Computed values

an extra Cu atom in amorphous Ru80P20 (relaxed from the largest voids, mean over sites) was studied in PBEsol on r2SCAN geometries (remark: the same calculation in r2SCAN missed its lab check; a learned potential made the glass; other atoms move most in some hops; single hops understate the barrier to diffusion), where its minimum single-hop barrier equals 1.07 eV.